| compound | space group | method | remark | result |
|---|---|---|---|---|
| KNiSe2 | R-3m | r2SCAN | the magnetic order is undecided | net moment 0.0 μB per atom |
| InSeBr | Pmn21 | r2SCAN+rVV10 | - | volume 31 Å³ per atom |
| OsSiS | Pmn2_1 | r2SCAN, on the structure from PBEsol, of the electrons alone | - | refractive index in r2SCAN 3.977; birefringence in r2SCAN 0.350 |
| TiCuGaSi | Pmmm | r2SCAN | - | resistivity at 300 K of a square wire 8 nm wide in r2SCAN 20.3 μΩ cm |
| Mg3SbAs | R-3 | r2SCAN | - | net moment 0.0 μB per atom |
| MgPtIn | F-43m | r2SCAN | - | share of sunlight that a flat surface absorbs 24 %; plasmonic quality −ε1/ε2 at 633 nm 2.26; reflectance at 633 nm 83 %; transmittance of daylight through a film 10 nm thick 42 % |
| Hg2SnS4 | I-4 | HSE06 | - | calculated band gap 1.7 eV |
| Nb2CS MAX phase | - | PBEsol | - | coherence length without defects 96 nm; product of λ and the phonons' mean square energy 672 meV²; spread of the superconducting gap over the Fermi surface 32 %; London penetration depth without defects 49 nm; logarithmic mean energy of the phonons that couple 23.3 meV |
| LaB2O4Cl | P-1 | r2SCAN, of the electrons alone, at long wavelengths | - | refractive index 1.805; birefringence 0.055 |
| CsSi4(SeH)3Se7 | P-1 | r2SCAN+rVV10 | - | energy of formation -0.5 eV per atom |
| Zr6IrPb2 | P-62m | r2SCAN | - | energy of formation -0.5 eV per atom |
| IrSbS | Pmn2_1 | r2SCAN+rVV10 | - | energy of formation -0.6 eV per atom |